Computed values

| crystal | space group | theory | remark | result |
|---|---|---|---|---|
| trigonal Bi4SiSe7 | P-3m1 | r2SCAN+rVV10 | has imaginary modes | most imaginary phonon frequency -101 cm-1; highest phonon frequency 248 cm-1; highest longitudinal phonon frequency at gamma 248 cm-1 |
| tetragonal Sn2Ni2Gd | P4/nmm | r²SCAN | has imaginary modes | most imaginary phonon frequency -33 cm-1; highest phonon frequency 255 cm-1 |
| NaMoF6 | C2/m | r2SCAN+U | has imaginary modes | most imaginary phonon frequency -19 cm-1; highest phonon frequency 725 cm-1; highest longitudinal phonon frequency at gamma 725 cm-1 |
| NaAlSiO4 | P213 | r²SCAN | has imaginary modes | most imaginary phonon frequency -43 cm-1; highest phonon frequency 1163 cm-1; highest longitudinal phonon frequency at gamma 1163 cm-1 |
| hexagonal SiP2O7 | P63/m | r²SCAN | has imaginary modes | most imaginary phonon frequency -36 cm-1; highest phonon frequency 1297 cm-1; highest longitudinal phonon frequency at gamma 1292 cm-1 |
| hexagonal CrN | P-6m2 | r²SCAN | has imaginary modes | most imaginary phonon frequency -168 cm-1; highest phonon frequency 639 cm-1 |
| orthorhombic Ta2Sr2O7 | Cmc21 | r²SCAN | has imaginary modes | most imaginary phonon frequency -68 cm-1; highest phonon frequency 915 cm-1; highest longitudinal phonon frequency at gamma 879 cm-1 |
| orthorhombic Bi2TeO6 | Cmce | r²SCAN | has imaginary modes | most imaginary phonon frequency -112 cm-1; highest phonon frequency 811 cm-1 |
| orthorhombic FeAgF4 | Pmna | r2SCAN+U | has imaginary modes | most imaginary phonon frequency -62 cm-1; highest phonon frequency 625 cm-1; highest longitudinal phonon frequency at gamma 624 cm-1 |
| monoclinic Au2FeF8 | P21/c | r2SCAN+U | has imaginary modes | most imaginary phonon frequency -126 cm-1 |
| monoclinic MnZnF5 | C2/c | r2SCAN+U | has imaginary modes | most imaginary phonon frequency -17 cm-1; highest phonon frequency 709 cm-1; highest longitudinal phonon frequency at gamma 709 cm-1 |
| SrCaGeS4 | P21/m | r²SCAN | has imaginary modes | most imaginary phonon frequency -72 cm-1; highest phonon frequency 458 cm-1; highest longitudinal phonon frequency at gamma 458 cm-1 |
| YInO3 | Pnma | r²SCAN | has imaginary modes | most imaginary phonon frequency -30 cm-1; highest phonon frequency 663 cm-1; highest longitudinal phonon frequency at gamma 663 cm-1 |
| Sr3Sn2O7 | Cmcm | r²SCAN | has imaginary modes | most imaginary phonon frequency -55 cm-1; highest phonon frequency 768 cm-1 |
| Y2AlF9 | P-3m1 | r²SCAN | has imaginary modes | most imaginary phonon frequency -34 cm-1; highest phonon frequency 694 cm-1; highest longitudinal phonon frequency at gamma 694 cm-1 |
| hexagonal ZnBaSiO4 | P63 | r²SCAN | has imaginary modes | most imaginary phonon frequency -21 cm-1; highest phonon frequency 992 cm-1; highest longitudinal phonon frequency at gamma 989 cm-1 |